- WO3 (tungsten oxide) (Cmmm, no. 65), neutral copper interstitial, W-rich chemical potentials, 32 atoms per supercell, biaxial ε∥ = +0.75% in (110): DFT (PBEsol) (remark: doubtful) defect formation enthalpy ΔHf 0.80 eV
- ordered Ta0.5Nb0.5P (Imm2, no. 44), neutral phosphorus vacancy (next to 4 Nb and 2 Ta), relative to the pure elements, supercell of 36 atoms: SCAN (remark: doubtful: it includes the strain energy of another functional's geometry) defect formation enthalpy ΔHf 4.39 eV
- ordered Ba0.5Sr0.5NbO3 (P4/mmm, no. 123), neutral oxygen vacancy (4-fold site), relative to the pure elements, supercell of 30 atoms: DFT (PBE) defect formation enthalpy ΔHf 6.20 eV
- NaLuS2 (sodium lutetium sulfide) (R-3m, no. 166), neutral sulfur vacancy, relative to the pure elements, supercell of 28 atoms: DFT (PBE) defect formation enthalpy ΔHf 4.58 eV
- VTaC2 (vanadium tantalum carbide) (P4/mmm, no. 123), neutral carbon vacancy (next to 4 Ta and 2 V), relative to the pure elements, supercell of 32 atoms: r²SCAN+D3(BJ)+SOC defect formation enthalpy ΔHf 0.80 eV
- B2AlAsSb2 (P3m1, no. 156), neutral aluminum vacancy, relative to the pure elements, supercell of 24 atoms: r2SCAN meta-GGA (remark: doubtful: it includes the strain energy of another functional's geometry) defect formation enthalpy ΔHf 2.25 eV
- Ti6AgAu intermetallic (Fm-3m, no. 225), neutral titanium vacancy, relative to the pure elements, supercell of 32 atoms: DFT (PBE) defect formation enthalpy ΔHf 1.80 eV
- BaPbF6 (barium lead fluoride) (R-3m, no. 166), neutral lead self-interstitial, +1.6% biaxial (0001) strain, 24-atom supercell, elemental reference states: SevenNet-l3i5+D3(BJ) (machine-learned potential) defect formation enthalpy ΔHf -2.12 eV
- Ga2AlN3 (P3m1), neutral Ga vacancy (site 1 of 2), 24-atom cell, from the pure elements: DFT-LDA (remark: doubtful: it includes the strain energy of another functional's geometry) defect formation enthalpy ΔHf 7.87 eV
- BaIn4 intermetallic (I4/mmm, no. 139), neutral barium vacancy, supercell size: 25 atoms, chemical potential limit: Ba-rich: PBE+D3 (remark: doubtful: it includes the strain energy of another functional's geometry) defect formation enthalpy ΔHf 2.95 eV
- ordered AlAs0.5Sb0.5 (C222, no. 21), neutral antimony on the arsenic site (site 2 of 2), relative to the pure elements, supercell of 24 atoms: DFT (PBEsol) defect formation enthalpy ΔHf 0.80 eV
- RhTe2 (Pa-3), neutral Te vacancy, 24-atom cell, Te-rich: r2SCAN meta-GGA defect formation enthalpy ΔHf 1.75 eV
- Al2S3 (aluminum sulfide) (Cc, no. 9), neutral copper interstitial, supercell size: 30 atoms, chemical potential limit: S-rich: r²SCAN+D3(BJ)-ATM (remark: doubtful: it includes the strain energy of another functional's geometry) defect formation enthalpy ΔHf 2.14 eV
- ordered In0.25Ga0.75Te0.5Se0.5 (P3m1, no. 156), neutral tellurium vacancy (next to 3 Ga), relative to the pure elements, supercell of 32 atoms: DFT-LDA (remark: doubtful: it includes the strain energy of another functional's geometry) defect formation enthalpy ΔHf 2.68 eV
- ordered GaP0.5As0.5 (Pm, no. 6), neutral phosphorus vacancy (site 2 of 3), relative to the pure elements, supercell of 24 atoms: DFT-LDA (remark: doubtful: it includes the strain energy of another functional's geometry) defect formation enthalpy ΔHf 3.26 eV
- CuP2 (copper phosphide) (P2_1/c, no. 14), neutral phosphorus on the copper site, supercell size: 24 atoms, chemical potential limit: P-rich: PET-OMat-S (machine-learned potential) defect formation enthalpy ΔHf 1.96 eV